Simulation summary

We ran HSE06 on r2SCAN geometries on S on C's site at the C core of the Lomer edge dislocation in SiC [F-43m] (Burgers vector 1/2⟨110⟩, line along ⟨110⟩, glide plane (001), core structure: 5/7 ring, one defect per 12.3 Å of line) (remark: the same calculation in r2SCAN missed its lab check in Si; the crystal between the cell's cores is strongly sheared) and found that its dislocation binding energy of the defect with charge +2, positive if attractive is 1.06 eV.